Relaxed structures from a DFT study of the etch step COF2(g) → COF (on 1 In and 1 O) + F (on 2 In), with the surface's In-O parted (COF2 breaking its C-F bond) on bare bixbyite In2O3(111)

They can include metastable forms, forms that only their symmetry keeps from distorting, and reference structures, such as a clean host or a free molecule. Many lattices were held, and may come from another functional. Learned potentials proposed many of the starting structures, and made any amorphous part.

A slab (1 C, 2 F, 48 In and 73 O atoms), relaxed in r2SCAN+rVV10 with the first 40 atoms held:
124
Lattice="14.3236 0 0 -7.1618 12.4046 0 0 0 25" pbc="T T F"
O -0.072 6.263 6
O 1.769 9.211 6
O -1.705 9.331 6
O 3.417 6.011 6.369
O -3.668 6.436 6.37
O 0.243 12.359 6.369
O 10.505 0.03 6.508
O 8.788 2.981 6.468
O 1.933 3.287 6.508
O 5.347 3.3 6.468
O 7.343 6.12 6.468
O 9.039 9.083 6.508
In -0.003 8.268 6.784
In 6.966 1.944 6.857
In 9.152 5.06 6.857
In 5.36 5.396 6.857
In -1.804 5.543 6.966
In 3.259 8.071 6.965
In -1.463 11.191 6.966
In 10.611 2.016 7.104
In 3.6 2.203 7.105
In 1.517 5.307 7.093
In 7.267 8.181 7.105
In -3.327 8.433 7.094
In 1.802 11.065 7.093
In 0.326 2.225 7.333
In -5.4 11.005 7.333
In 5.066 11.575 7.333
O 1.904 0.682 7.372
O 12.775 1.308 7.37
O 6.798 10.41 7.373
O 5.116 0.781 7.595
O 11.085 4.04 7.595
O 5.277 7.579 7.595
O -0.346 4.232 7.854
O 3.665 9.989 7.854
O -3.326 10.585 7.854
O 1.596 7.308 8.069
O -1.633 7.364 8.07
O 0.03 10.133 8.069
O 7.224 2.187 8.971
O 5.44 5.051 8.956
O 8.802 5.176 8.95
O 10.516 1.843 9.245
O 3.476 2.367 9.248
O 7.484 8.212 9.235
O 1.928 4.856 9.371
O -3.92 8.299 9.364
O 1.987 11.653 9.38
O 0.277 1.966 9.497
O -5.593 11.139 9.478
O 5.281 11.681 9.491
In 5.391 1.259 9.81
In 10.525 4.005 9.758
In 5.588 7.124 9.758
In 6.855 10.219 9.844
In 2.048 0.822 9.855
In 12.542 1.337 9.917
In -0.001 4.124 9.97
In 7.144 4.151 9.954
In -3.58 10.335 9.984
In 3.568 10.318 9.975
In 1.735 6.9 10.123
In -2.046 7.444 10.11
In 0.309 10.463 10.144
In 8.737 1.168 10.226
In 3.788 4.262 10.199
In 8.961 6.99 10.194
O -0.322 6.266 10.502
O 1.88 8.969 10.488
O -1.577 9.516 10.491
O -1.933 3.403 10.616
O 5.181 9.021 10.591
O -3.232 12.369 10.607
O 10.857 5.894 10.712
O 3.795 6.432 10.734
O 6.913 0.077 10.845
O 5.514 3.118 10.998
O 8.838 3.319 11.003
O 7.083 6.086 10.992
O 1.607 0.865 11.903
O 7.111 10.548 11.903
O 12.511 0.996 12.026
O 0.375 4.028 12.109
O -3.838 10.084 12.116
O 3.468 10.624 12.086
O 9.233 1.006 12.333
O 9.193 7.506 12.345
O 3.231 4.187 12.369
O 0.354 10.19 12.51
In -0.349 6.023 12.639
O 1.535 6.921 12.622
O -1.914 7.553 12.648
In -1.764 9.656 12.641
In 2.085 9.061 12.658
In -1.403 2.941 12.828
In 10.71 6.082 12.835
In 3.701 6.214 12.87
In 5.348 9.564 12.862
In -3.8 12.209 12.91
In 1.818 2.681 13.011
In 8.62 9.488 13.011
In 8.666 2.967 13.103
In 5.123 3.156 13.102
In 7.322 6.344 13.095
In 0.118 12.362 13.052
In 3.728 12.397 13.193
In 7.123 12.373 13.221
O -1.991 4.885 13.429
O 6.859 2.042 13.498
O 8.955 5.011 13.473
O 5.534 5.244 13.491
O 3.819 8.195 13.469
O -1.822 11.562 13.481
O 6.917 8.315 13.622
O 3.637 1.793 13.65
O 0.093 1.977 13.986
O -5.464 11.333 13.992
O 5.378 11.386 14.003
O 11.303 2.027 14.288
F 1.855 11.827 14.333
C 10.597 2.474 15.241
O 9.4 2.747 15.212
F 11.238 2.658 16.387

A slab (1 C, 2 F, 48 In and 73 O atoms), relaxed in r2SCAN+rVV10 with the first 40 atoms held:
124
Lattice="14.3236 0 0 -7.1618 12.4046 0 0 0 25" pbc="T T F"
O -0.072 6.263 6
O 1.769 9.211 6
O -1.705 9.331 6
O 3.417 6.011 6.369
O -3.668 6.436 6.37
O 0.243 12.359 6.369
O 10.505 0.03 6.508
O 8.788 2.981 6.468
O 1.933 3.287 6.508
O 5.347 3.3 6.468
O 7.343 6.12 6.468
O 9.039 9.083 6.508
In -0.003 8.268 6.784
In 6.966 1.944 6.857
In 9.152 5.06 6.857
In 5.36 5.396 6.857
In -1.804 5.543 6.966
In 3.259 8.071 6.965
In -1.463 11.191 6.966
In 10.611 2.016 7.104
In 3.6 2.203 7.105
In 1.517 5.307 7.093
In 7.267 8.181 7.105
In -3.327 8.433 7.094
In 1.802 11.065 7.093
In 0.326 2.225 7.333
In -5.4 11.005 7.333
In 5.066 11.575 7.333
O 1.904 0.682 7.372
O 12.775 1.308 7.37
O 6.798 10.41 7.373
O 5.116 0.781 7.595
O 11.085 4.04 7.595
O 5.277 7.579 7.595
O -0.346 4.232 7.854
O 3.665 9.989 7.854
O -3.326 10.585 7.854
O 1.596 7.308 8.069
O -1.633 7.364 8.07
O 0.03 10.133 8.069
O 7.256 2.193 8.944
O 5.459 5.064 8.966
O 8.815 5.154 8.97
O 10.53 1.81 9.239
O 3.475 2.367 9.218
O 1.938 4.88 9.341
O 7.468 8.201 9.25
O -3.929 8.297 9.377
O 1.989 11.629 9.401
O 0.304 1.987 9.485
O -5.599 11.17 9.473
O 5.261 11.663 9.491
In 5.354 1.282 9.749
In 10.542 3.992 9.768
In 5.578 7.109 9.801
In 6.863 10.225 9.81
In 2.041 0.857 9.919
In 12.581 1.355 9.858
In 0.018 4.139 10.004
In 7.186 4.117 9.984
In 3.561 10.311 9.994
In -3.601 10.352 9.98
In 3.816 4.259 10.125
In 1.764 6.91 10.123
In -2.046 7.438 10.129
In 0.265 10.469 10.119
In 8.731 1.141 10.207
In 8.965 6.985 10.219
O -0.288 6.303 10.528
O 1.851 9.001 10.493
O -1.606 9.531 10.48
O -1.928 3.405 10.606
O 5.178 9.029 10.619
O -3.253 12.389 10.617
O 6.833 0.084 10.712
O 10.843 5.892 10.747
O 3.786 6.454 10.845
O 5.592 3.07 10.974
O 8.894 3.202 11.015
O 7.102 6.061 10.999
O 12.692 0.941 11.913
O 7.169 10.58 11.861
O 1.635 0.971 11.977
O 3.263 3.97 12.11
O 0.333 4.064 12.135
O -3.878 10.107 12.104
O 3.497 10.503 12.228
O 9.068 0.62 12.363
O 9.17 7.488 12.406
O 0.257 10.323 12.493
O 1.58 7.03 12.621
O -1.9 7.594 12.624
In 1.925 9.138 12.642
In -1.833 9.681 12.632
In -0.319 6.043 12.681
In 5.435 9.673 12.788
In 7.025 0.084 12.853
In -1.536 2.974 12.89
In 10.695 6.071 12.886
In -3.866 12.283 12.932
In 3.456 5.888 12.966
In 8.617 9.483 13.012
In 11.047 0.177 13.051
In 8.961 2.864 13.123
In 5.155 3.121 13.071
In 7.268 6.284 13.102
In 0.015 0.048 13.202
In 1.8 2.842 13.217
O 6.995 2.117 13.498
O -1.966 4.99 13.483
O 8.922 4.967 13.501
O 5.444 5.218 13.468
O 6.842 8.311 13.544
O -1.918 11.6 13.483
O 10.888 2.246 13.637
O 3.659 1.831 13.749
O 3.942 7.953 13.95
O 0.015 2.024 14.02
O -5.49 11.326 14.007
O 5.398 11.449 13.977
F 2.232 4.803 14.362
C 3.271 8.402 14.932
O 2.272 9.127 14.858
F 3.693 8.054 16.13

A slab (1 C, 2 F, 48 In and 73 O atoms), relaxed in r2SCAN+rVV10 with the first 40 atoms held:
124
Lattice="14.3236 0 0 -7.1618 12.4046 0 0 0 25" pbc="T T F"
O -0.072 6.263 6
O 1.769 9.211 6
O -1.705 9.331 6
O 3.417 6.011 6.369
O -3.668 6.436 6.37
O 0.243 12.359 6.369
O 10.505 0.03 6.508
O 8.788 2.981 6.468
O 1.933 3.287 6.508
O 5.347 3.3 6.468
O 7.343 6.12 6.468
O 9.039 9.083 6.508
In -0.003 8.268 6.784
In 6.966 1.944 6.857
In 9.152 5.06 6.857
In 5.36 5.396 6.857
In -1.804 5.543 6.966
In 3.259 8.071 6.965
In -1.463 11.191 6.966
In 10.611 2.016 7.104
In 3.6 2.203 7.105
In 1.517 5.307 7.093
In 7.267 8.181 7.105
In -3.327 8.433 7.094
In 1.802 11.065 7.093
In 0.326 2.225 7.333
In -5.4 11.005 7.333
In 5.066 11.575 7.333
O 1.904 0.682 7.372
O 12.775 1.308 7.37
O 6.798 10.41 7.373
O 5.116 0.781 7.595
O 11.085 4.04 7.595
O 5.277 7.579 7.595
O -0.346 4.232 7.854
O 3.665 9.989 7.854
O -3.326 10.585 7.854
O 1.596 7.308 8.069
O -1.633 7.364 8.07
O 0.03 10.133 8.069
O 7.216 2.206 8.969
O 5.444 5.059 8.991
O 8.799 5.152 8.97
O 10.522 1.816 9.244
O 7.48 8.183 9.248
O 3.479 2.392 9.25
O 1.941 4.868 9.389
O -3.917 8.295 9.37
O 1.974 11.651 9.358
O 0.311 1.991 9.474
O -5.598 11.137 9.475
O 5.288 11.683 9.471
In 5.35 1.289 9.764
In 10.531 3.985 9.765
In 5.579 7.113 9.799
In 6.851 10.211 9.839
In 2.044 0.828 9.852
In 12.586 1.359 9.851
In 0.007 4.133 9.987
In 7.157 4.133 10.008
In -3.583 10.336 9.978
In 3.578 10.348 9.971
In 1.74 6.917 10.123
In -2.047 7.44 10.119
In 0.3 10.458 10.116
In 8.72 1.143 10.208
In 8.972 6.974 10.196
In 3.791 4.276 10.261
O -0.311 6.28 10.496
O 1.87 9.001 10.487
O -1.57 9.526 10.497
O -1.928 3.408 10.603
O 5.172 9.028 10.577
O -3.25 12.374 10.592
O 6.831 0.061 10.725
O 10.854 5.881 10.723
O 3.779 6.435 10.82
O 5.525 3.1 11.045
O 8.871 3.22 11.013
O 7.095 6.061 11.056
O 1.608 0.893 11.899
O 12.732 0.963 11.902
O 7.119 10.536 11.894
O 0.373 4.04 12.118
O -3.849 10.081 12.102
O 3.502 10.724 12.075
O 9.058 0.683 12.36
O 3.301 4.175 12.431
O 9.246 7.505 12.362
In -0.349 6.033 12.64
O 1.469 7.015 12.626
O -1.918 7.578 12.606
In 2.095 9.157 12.626
In -1.773 9.656 12.638
O 0.352 10.271 12.595
In 7.073 0.048 12.865
In -1.514 2.953 12.885
In 10.753 6.057 12.861
In 5.35 9.607 12.866
In -3.859 12.199 12.874
In 11.068 0.201 13.014
In 1.796 2.708 13.043
In 3.463 6.258 12.977
In 8.617 9.492 13.009
In 8.969 2.858 13.119
In 5.143 3.016 13.15
In 7.491 6.382 13.126
In 7.154 12.4 13.204
O 3.797 8.284 13.405
O 7.002 2.093 13.501
O -1.926 4.964 13.487
O 9.021 4.964 13.511
O -1.885 11.574 13.46
O 3.607 1.737 13.648
O 10.907 2.256 13.625
O 5.698 5.225 13.579
O 6.928 8.316 13.612
O 0.058 2.001 13.996
O -5.473 11.327 13.994
O 5.385 11.452 13.982
C 5.191 5.288 14.872
O 4.013 5.751 14.988
F 5.228 3.858 15.302
F 6.137 5.845 15.688

A slab (1 C, 2 F, 48 In and 73 O atoms), relaxed in r2SCAN+rVV10 with the first 40 atoms held:
124
Lattice="14.3236 0 0 -7.1618 12.4046 0 0 0 25" pbc="T T F"
O -0.072 6.263 6
O 1.769 9.211 6
O -1.705 9.331 6
O 3.417 6.011 6.369
O -3.668 6.436 6.37
O 0.243 12.359 6.369
O 10.505 0.03 6.508
O 8.788 2.981 6.468
O 1.933 3.287 6.508
O 5.347 3.3 6.468
O 7.343 6.12 6.468
O 9.039 9.083 6.508
In -0.003 8.268 6.784
In 6.966 1.944 6.857
In 9.152 5.06 6.857
In 5.36 5.396 6.857
In -1.804 5.543 6.966
In 3.259 8.071 6.965
In -1.463 11.191 6.966
In 10.611 2.016 7.104
In 3.6 2.203 7.105
In 1.517 5.307 7.093
In 7.267 8.181 7.105
In -3.327 8.433 7.094
In 1.802 11.065 7.093
In 0.326 2.225 7.333
In -5.4 11.005 7.333
In 5.066 11.575 7.333
O 1.904 0.682 7.372
O 12.775 1.308 7.37
O 6.798 10.41 7.373
O 5.116 0.781 7.595
O 11.085 4.04 7.595
O 5.277 7.579 7.595
O -0.346 4.232 7.854
O 3.665 9.989 7.854
O -3.326 10.585 7.854
O 1.596 7.308 8.069
O -1.633 7.364 8.07
O 0.03 10.133 8.069
O 7.225 2.19 8.962
O 5.466 5.054 8.96
O 8.805 5.159 8.961
O 10.517 1.808 9.241
O 7.495 8.207 9.238
O 3.466 2.382 9.25
O 1.934 4.861 9.375
O -3.911 8.302 9.382
O 1.976 11.641 9.376
O 0.301 1.98 9.479
O -5.6 11.164 9.487
O 5.28 11.677 9.48
In 5.342 1.29 9.77
In 12.577 1.35 9.844
In 10.516 3.991 9.753
In 5.608 7.127 9.761
In 6.855 10.217 9.832
In 2.026 0.847 9.913
In 0.006 4.125 9.988
In 7.169 4.134 9.979
In -3.584 10.344 9.989
In 3.574 10.328 9.982
In 1.739 6.905 10.127
In -2.037 7.436 10.132
In 0.303 10.452 10.125
In 8.713 1.137 10.209
In 3.809 4.289 10.189
In 8.976 6.984 10.205
O -0.307 6.258 10.515
O 1.871 8.99 10.496
O -1.57 9.533 10.498
O -1.95 3.401 10.575
O 5.185 9.031 10.594
O -3.28 12.392 10.627
O 6.814 0.058 10.734
O 10.847 5.883 10.726
O 3.808 6.475 10.717
O 5.541 3.116 10.992
O 8.87 3.217 11.003
O 7.109 6.076 11.005
O 12.754 0.974 11.916
O 7.144 10.52 11.886
O 1.572 0.985 12.001
O 0.31 3.949 12.122
O -3.834 10.094 12.119
O 3.495 10.678 12.106
O 3.295 4.263 12.319
O 9.042 0.67 12.361
O 9.209 7.498 12.372
O 1.557 6.942 12.589
O -1.889 7.576 12.601
In 2.088 9.092 12.639
In -1.759 9.655 12.646
O 0.364 10.257 12.603
In -0.299 6.006 12.67
In -1.623 3.004 12.799
In 7.053 0.077 12.875
In 10.724 6.088 12.865
In 3.727 6.261 12.867
In 5.354 9.585 12.869
In -3.821 12.247 12.903
In 11.059 0.185 13.012
In 8.636 9.475 13.019
In 1.913 2.834 13.056
In 8.952 2.879 13.113
In 5.23 3.227 13.103
In 7.367 6.331 13.117
In 7.154 12.337 13.157
O -1.95 4.988 13.449
O 3.762 1.822 13.518
O 7.004 2.141 13.525
O 8.982 4.977 13.504
O 5.556 5.298 13.513
O 3.811 8.238 13.479
O -1.87 11.568 13.494
O 10.879 2.247 13.591
O 6.923 8.318 13.621
O -5.458 11.346 13.977
O 5.388 11.438 13.963
O -0.227 1.924 14.116
O 1.265 3.403 14.962
C 0.274 2.583 15.24
F -0.782 3.257 15.819
F 0.624 1.622 16.155

A slab (1 C, 2 F, 48 In and 73 O atoms), relaxed in r2SCAN+rVV10 with the first 40 atoms held:
124
Lattice="14.3236 0 0 -7.1618 12.4046 0 0 0 25" pbc="T T F"
O -0.072 6.263 6
O 1.769 9.211 6
O -1.705 9.331 6
O 3.417 6.011 6.369
O -3.668 6.436 6.37
O 0.243 12.359 6.369
O 10.505 0.03 6.508
O 8.788 2.981 6.468
O 1.933 3.287 6.508
O 5.347 3.3 6.468
O 7.343 6.12 6.468
O 9.039 9.083 6.508
In -0.003 8.268 6.784
In 6.966 1.944 6.857
In 9.152 5.06 6.857
In 5.36 5.396 6.857
In -1.804 5.543 6.966
In 3.259 8.071 6.965
In -1.463 11.191 6.966
In 10.611 2.016 7.104
In 3.6 2.203 7.105
In 1.517 5.307 7.093
In 7.267 8.181 7.105
In -3.327 8.433 7.094
In 1.802 11.065 7.093
In 0.326 2.225 7.333
In -5.4 11.005 7.333
In 5.066 11.575 7.333
O 1.904 0.682 7.372
O 12.775 1.308 7.37
O 6.798 10.41 7.373
O 5.116 0.781 7.595
O 11.085 4.04 7.595
O 5.277 7.579 7.595
O -0.346 4.232 7.854
O 3.665 9.989 7.854
O -3.326 10.585 7.854
O 1.596 7.308 8.069
O -1.633 7.364 8.07
O 0.03 10.133 8.069
O 7.21 2.206 8.958
O 5.448 5.047 8.96
O 8.81 5.163 8.961
O 10.525 1.809 9.25
O 3.463 2.388 9.236
O 7.494 8.204 9.241
O 1.923 4.868 9.379
O -3.912 8.295 9.373
O 1.981 11.648 9.375
O 0.288 1.972 9.486
O -5.596 11.138 9.48
O 5.292 11.676 9.479
In 2.042 0.828 9.83
In 5.342 1.294 9.761
In 10.532 3.982 9.769
In 5.604 7.112 9.752
In 6.862 10.217 9.846
In 12.573 1.33 9.916
In -0.009 4.129 9.988
In 7.155 4.142 9.978
In -3.575 10.335 9.982
In 3.583 10.346 9.988
In 1.735 6.924 10.131
In -2.047 7.44 10.127
In 0.309 10.458 10.128
In 8.7 1.154 10.184
In 3.783 4.282 10.203
In 8.977 6.978 10.209
O -0.312 6.278 10.497
O 1.893 9.01 10.518
O -1.563 9.53 10.494
O -1.934 3.367 10.629
O 5.187 9.015 10.576
O -3.257 12.379 10.592
O 6.807 0.06 10.715
O 10.861 5.871 10.734
O 3.799 6.455 10.724
O 5.503 3.12 11.002
O 8.85 3.24 10.988
O 7.097 6.073 11.003
O 1.635 0.923 11.885
O 7.099 10.557 11.918
O 12.679 0.866 12.006
O 0.333 4.038 12.117
O -3.838 10.092 12.105
O 3.587 10.699 12.121
O 8.977 0.723 12.315
O 3.221 4.227 12.366
O 9.216 7.497 12.36
In -0.323 6.054 12.646
O 1.542 6.982 12.602
O -1.907 7.591 12.598
In -1.76 9.666 12.638
O 0.368 10.283 12.589
In 2.109 9.146 12.673
In 5.369 9.499 12.802
In 7.032 0.098 12.863
In -1.537 2.971 12.905
In 10.726 6.07 12.874
In 3.682 6.246 12.862
In -3.822 12.248 12.865
In 10.902 0.243 13.048
In 1.797 2.741 13.013
In 8.629 9.485 13.014
In 8.908 2.918 13.098
In 5.153 3.217 13.114
In 7.348 6.315 13.113
In 0.058 0.025 13.168
O 6.952 2.163 13.506
O 10.857 2.348 13.515
O -1.925 5.002 13.492
O 8.963 4.997 13.519
O 5.515 5.293 13.5
O 3.814 8.225 13.46
O -1.883 11.586 13.475
O 3.656 1.837 13.612
O 6.934 8.297 13.597
O 0.064 2.007 13.976
O -5.438 11.351 13.965
O 5.632 11.229 14.134
O 3.585 11.773 14.94
C 4.818 11.426 15.249
F 4.838 10.277 15.997
F 5.449 12.373 16.03

A slab (1 C, 2 F, 48 In and 73 O atoms), relaxed in r2SCAN+rVV10 with the first 40 atoms held:
124
Lattice="14.3236 0 0 -7.1618 12.4046 0 0 0 25" pbc="T T F"
O -0.072 6.263 6
O 1.769 9.211 6
O -1.705 9.331 6
O 3.417 6.011 6.369
O -3.668 6.436 6.37
O 0.243 12.359 6.369
O 10.505 0.03 6.508
O 8.788 2.981 6.468
O 1.933 3.287 6.508
O 5.347 3.3 6.468
O 7.343 6.12 6.468
O 9.039 9.083 6.508
In -0.003 8.268 6.784
In 6.966 1.944 6.857
In 9.152 5.06 6.857
In 5.36 5.396 6.857
In -1.804 5.543 6.966
In 3.259 8.071 6.965
In -1.463 11.191 6.966
In 10.611 2.016 7.104
In 3.6 2.203 7.105
In 1.517 5.307 7.093
In 7.267 8.181 7.105
In -3.327 8.433 7.094
In 1.802 11.065 7.093
In 0.326 2.225 7.333
In -5.4 11.005 7.333
In 5.066 11.575 7.333
O 1.904 0.682 7.372
O 12.775 1.308 7.37
O 6.798 10.41 7.373
O 5.116 0.781 7.595
O 11.085 4.04 7.595
O 5.277 7.579 7.595
O -0.346 4.232 7.854
O 3.665 9.989 7.854
O -3.326 10.585 7.854
O 1.596 7.308 8.069
O -1.633 7.364 8.07
O 0.03 10.133 8.069
O 7.216 2.221 8.951
O 5.458 5.041 8.957
O 8.809 5.167 8.96
O 10.526 1.815 9.241
O 3.467 2.389 9.233
O 7.493 8.203 9.239
O 1.921 4.869 9.383
O -3.92 8.293 9.369
O 1.987 11.638 9.371
O 0.286 1.972 9.486
O -5.603 11.139 9.483
O 5.282 11.675 9.482
In 5.604 7.104 9.745
In 2.049 0.831 9.815
In 5.346 1.294 9.758
In 10.532 3.987 9.766
In 6.854 10.217 9.815
In 12.566 1.333 9.898
In -0.007 4.132 9.994
In 7.161 4.143 9.987
In -3.575 10.333 9.978
In 3.568 10.337 10.003
In 1.744 6.934 10.141
In -2.045 7.437 10.124
In 0.314 10.444 10.141
In 8.7 1.156 10.16
In 3.786 4.28 10.199
In 8.977 6.976 10.205
O -0.306 6.279 10.507
O 5.19 9.017 10.55
O -1.584 9.52 10.472
O -1.938 3.366 10.636
O 1.919 9.002 10.561
O -3.26 12.377 10.587
O 6.809 0.073 10.689
O 10.863 5.876 10.731
O 3.807 6.44 10.715
O 5.506 3.117 11
O 8.866 3.254 10.993
O 7.098 6.081 11.007
O 1.648 0.935 11.869
O 7.079 10.55 11.913
O 12.662 0.867 11.988
O 0.332 4.029 12.127
O -3.844 10.098 12.109
O 9.016 0.736 12.249
O 3.611 10.678 12.168
O 3.232 4.214 12.366
O 9.209 7.491 12.365
O 0.34 10.31 12.451
O 1.548 6.977 12.632
O -1.907 7.591 12.607
In -1.754 9.674 12.62
In -0.319 6.053 12.658
In 5.377 9.471 12.747
In 7.071 0.08 12.838
In 2.092 9.14 12.781
In -1.549 2.953 12.903
In 10.73 6.07 12.87
In 3.698 6.222 12.856
In -3.814 12.251 12.864
In 1.799 2.742 13.02
In 8.636 9.484 13.007
In 0.055 0.035 13.078
In 10.902 0.186 13.081
In 8.942 2.881 13.098
In 5.174 3.194 13.112
In 7.358 6.309 13.118
O 3.888 8.179 13.408
O 6.976 2.138 13.496
O -1.932 4.982 13.481
O 8.98 4.974 13.512
O 5.542 5.266 13.5
O -1.875 11.594 13.466
O 3.654 1.834 13.622
O 10.878 2.256 13.619
O 6.946 8.316 13.617
O -5.479 11.364 13.946
O 0.055 1.98 13.968
F 5.452 11.406 14.052
O 2.472 11.935 14.805
O 1.9 9.743 14.901
C 2.112 10.877 15.356
F 1.879 10.991 16.674
